How well do first-principles methods describe Ba2Cr4GeSe10 (P-1)?

### Density
| source | value | notes |
|---|---|---|
| lab | 5.456 g/cm³ | triclinic, X-ray density |
| r2SCAN+rVV10 | 5.43 g/cm³ | calculated |

### Band gap
| source | value | notes |
|---|---|---|
| lab | 0.64 eV | triclinic |
| HSE06 | 1.34 eV | calculated |
| r2SCAN+rVV10 | 0.85 eV | calculated |